First-principles data

[harmonic transition-state theory on r2SCAN+rVV10//rev-vdW-DF2] the reaction BH2Br* → BH2* + Br* on Mo(110) (remark: the same calculation in rev-vdW-DF2 missed its lab check on barriers; the saddle is mainly another motion than the bond's breaking): log10(k_1/s⁻¹), forward step, T = 200 °C = 12.1, log10(k_1/s⁻¹), forward step, T = 300 °C = 12.2, log10(k_1/s⁻¹), forward step, T = 400 °C = 12.2, log10 of the site-normalized backward rate constant in s⁻¹ at unit coverages, 300 °C = 1.3, log10 of the reaction probability per gas-surface collision at 300 °C = 0.0
[harmonic transition-state theory on RPBE//rev-vdW-DF2] BH(a) → B(a) + H(a) dissociation step on the Ru(10-11) facet: log10(k_1/s⁻¹), forward step, T = 200 °C = 11.3, log10(k_1/s⁻¹), forward step, T = 300 °C = 11.6, log10(k_1/s⁻¹), forward step, T = 400 °C = 11.7, log10 of the site-normalized backward rate constant in s⁻¹ at unit coverages, 300 °C = 8.5
[harmonic transition-state theory on optB88-vdW//rev-vdW-DF2] surface reaction Al(CH3)3Cl(ads) + RhCl2(ads) → Al(CH3)2Cl(ads) + Rh(CH3)Cl2(ads) on Rh(111) (remark: the same calculation in rev-vdW-DF2 missed its lab check on barriers; a pose with a barely broken bond is lower; only an estimate, as no saddle converged; further bonds break past the saddle): log₁₀(k_1/s⁻¹), forward step, per site with θ = 1 for each adsorbed reactant, T = 200 °C = 10.6, log₁₀(k_1/s⁻¹), forward step, per site with θ = 1 for each adsorbed reactant, T = 300 °C = 10.9, log₁₀(k_1/s⁻¹), forward step, per site with θ = 1 for each adsorbed reactant, T = 400 °C = 11.0
[harmonic transition-state theory on rev-vdW-DF2] the reaction Ir(acac)3* + O* → Ir(acac)2* + CH3C(O)2CHC(CH3)O* on Ir(111) precovered with 5.0 O per nm², 1.61 nm² cell, acac: acetylacetonate (remark: this method missed its lab check on clean surfaces' barriers; the barrier may be too low, as DFT didn't follow the whole path; the path may rise further; only an estimate, as no saddle converged; may be too fast, as any rise to the separated fragments isn't counted): log₁₀(k_1/s⁻¹), forward step, per site with θ = 1 for each adsorbed reactant, T = 200 °C = -15.2, log₁₀(k_1/s⁻¹), forward step, per site with θ = 1 for each adsorbed reactant, T = 300 °C = -10.2, log₁₀(k_1/s⁻¹), forward step, per site with θ = 1 for each adsorbed reactant, T = 400 °C = -6.7